| Formula | Symmetry | Functional | Average nearest-neighbor distance at the 6-coordinate As site [angstrom] |
|---|---|---|---|
| Pb2AsTaS6 | C2/m | GGA-PBE | 2.577 |
| As4Sb2STe8 | #12 | r2SCAN+rVV10 | 2.863 |